RbHo(SO4)2 in P-3 was studied in DFT-r2SCAN, where its NN S–O separation equals 1.45 Å, its NN Ho–O separation equals 2.22 Å and its NN Rb–O separation equals 3.13 Å.

Within DFT-r2SCAN, the Fe-Ir-Pd compound FeIr₂Pd in R3̄m is found to have a NN Fe–Ir separation of 2.58 Å and a minimum Pd–Pd interatomic distance of 2.72 Å.

Na₃ScTi₂Se₆ (sodium scandium titanium selenide) in C2/m was studied in DFT-r2SCAN, where its NN Ti–Se separation equals 2.62 Å, its NN Sc–Se separation equals 2.70 Å and its NN Na–Se separation equals 2.94 Å.

C₄₉H₂₆ in P1 was studied in r2SCAN+rVV10, where its NN C–H separation equals 1.08 Å and its minimum C–C interatomic distance equals 1.21 Å.

Within r2SCAN+U, CsYbCoO₃ (cesium ytterbium cobalt oxide) in Cmcm is found to have a NN Co–O separation of 1.93 Å, a NN Yb–O separation of 2.26 Å and a NN Cs–O separation of 3.15 Å.

the Sr-Au-Zn compound Sr₄Au₃Zn in Pmm2 was studied in DFT-r2SCAN, where its NN Au–Zn separation equals 2.73 Å, its minimum Au–Au interatomic distance equals 2.95 Å and its NN Sr–Au separation equals 3.25 Å.

Within r2SCAN+rVV10, C₁₂H₁₁N₃ in P2₁ is found to have a NN H–N separation of 1.03 Å, a NN C–H separation of 1.08 Å, a minimum N–N interatomic distance of 1.27 Å and a NN C–N separation of 1.39 Å.

Within DFT-r2SCAN, Sr₃Th₃UN₈ (strontium thorium uranium nitride) in R3̄m is found to have a NN U–N separation of 2.21 Å, a NN Th–N separation of 2.47 Å and a NN Sr–N separation of 2.73 Å.

Within DFT-r2SCAN, the Y-Ni-Pd-In compound Y₃Ni₂PdIn₃ in P6̄2m is found to have a NN Pd–In separation of 2.76 Å, a NN Ni–In separation of 2.79 Å and a NN Y–Ni separation of 2.97 Å.

Na₃U₃SnS₈ (sodium uranium tin sulfide) in R3̄m was studied in DFT-r2SCAN, where its NN U–S separation equals 2.73 Å, its NN Sn–S separation equals 2.84 Å and its NN Na–S separation equals 2.93 Å.

the V-Cr-Fe compound V₆CrFe in Cmmm was studied in DFT-r2SCAN, where its minimum V–V interatomic distance equals 2.48 Å, its NN V–Cr separation equals 2.50 Å and its NN V–Fe separation equals 2.50 Å.

Y2Ag3SnS6 in C2/m was studied in DFT-r2SCAN, where its NN Ag–S separation equals 2.71 Å, its NN Sn–S separation equals 2.73 Å and its NN Y–S separation equals 2.73 Å.

Within DFT-r2SCAN, LaFe9Si4 in I4/mcm is found to have a minimum Fe–Fe interatomic distance of 2.42 Å, a NN Fe–Si separation of 2.45 Å and a NN La–Si separation of 3.33 Å.

Within r2SCAN+rVV10, C₆H₉IO₄ in P2₁2₁2₁ is found to have a NN H–O separation of 0.98 Å, a NN C–H separation of 1.09 Å, a NN C–O separation of 1.41 Å and a NN C–I separation of 2.17 Å.

Within DFT-r2SCAN, PtRhO₂ (platinum rhodium oxide) in R3̄m is found to have a NN Pt–O separation of 2.00 Å and a NN Rh–O separation of 2.03 Å.

the Sc-Mn-Al-Sn compound Sc₃MnAl₃Sn₂ in P6̄2m was studied in DFT-r2SCAN, where its NN Mn–Al separation equals 2.61 Å, its NN Al–Sn separation equals 2.79 Å and its NN Sc–Mn separation equals 2.80 Å.

Within DFT-r2SCAN, TiIrGe (titanium iridium germanide) in Pnma is found to have a NN Ir–Ge separation of 2.43 Å and a NN Ti–Ge separation of 2.70 Å.

Sr₃W₂O₉ (strontium tungsten oxide) in R3̄c was studied in DFT-r2SCAN, where its NN W–O separation equals 1.81 Å and its NN Sr–O separation equals 2.69 Å.

Within r2SCAN+rVV10, Bi₂Sn₆Se₉ (bismuth tin selenide) in Cmcm is found to have a NN Bi–Se separation of 2.80 Å and a NN Sn–Se separation of 2.82 Å.

Within DFT-r2SCAN, HfTi2Sn in P4/mmm is found to have a NN Hf–Ti separation of 2.96 Å and a NN Ti–Sn separation of 2.96 Å.

ZrPd7As2 in I4/mmm was studied in DFT-r2SCAN, where its NN Pd–As separation equals 2.53 Å, its minimum Pd–Pd interatomic distance equals 2.83 Å and its NN Zr–Pd separation equals 2.83 Å.

Within DFT-r2SCAN, MgGaGe in R-3m is found to have a NN Ga–Ge separation of 2.54 Å and a NN Mg–Ge separation of 2.73 Å.

Cs2RhBr6 in Fm-3m was studied in r2SCAN+rVV10, where its NN Rh–Br separation equals 2.49 Å and its NN Cs–Br separation equals 3.73 Å.

MgSn₃Se₄ (magnesium tin selenide) in R3̄m was studied in r2SCAN+rVV10, where its NN Mg–Se separation equals 2.80 Å and its NN Sn–Se separation equals 2.97 Å.

Within DFT-r2SCAN, CoZn2Si in P63/mmc is found to have a NN Co–Si separation of 2.23 Å and a minimum Zn–Zn interatomic distance of 2.54 Å.

K₂Ag₂ZrSe₄ (potassium silver zirconium selenide) in C222 was studied in r2SCAN+rVV10, where its NN Zr–Se separation equals 2.55 Å, its NN Ag–Se separation equals 2.66 Å and its NN K–Se separation equals 3.51 Å.

TiV₂Si₆ (titanium vanadium silicide) in C222 was studied in DFT-r2SCAN, where its minimum Si–Si interatomic distance equals 2.47 Å, its NN V–Si separation equals 2.49 Å and its NN Ti–Si separation equals 2.54 Å.

C₂₀H₂₀S₂ in P1̄ was studied in r2SCAN+rVV10, where its NN C–H separation equals 1.08 Å, its minimum C–C interatomic distance equals 1.38 Å and its NN C–S separation equals 1.73 Å.

C₈H₈Br₂Pt in P2₁/c was studied in r2SCAN+rVV10, where its NN C–H separation equals 1.08 Å, its NN Pt–C separation equals 2.16 Å and its NN Pt–Br separation equals 2.45 Å.

C6H12Cl2HgN4O3 in P-1 was studied in r2SCAN+rVV10, where its NN N–H separation equals 1.01 Å, its NN C–H separation equals 1.09 Å, its NN C–O separation equals 1.24 Å, its NN C–N separation equals 1.32 Å, its NN H–Cl separation equals 2.32 Å and its NN Hg–Cl separation equals 2.37 Å.

orthorhombic IrF₆ was studied in r2SCAN+rVV10, where its NN Ir–F separation equals 1.84 Å.

VS₂Cl₂ in C2/m was studied in r2SCAN+rVV10, where its minimum S–S interatomic distance equals 1.98 Å, its NN V–S separation equals 2.41 Å and its NN V–Cl separation equals 2.44 Å.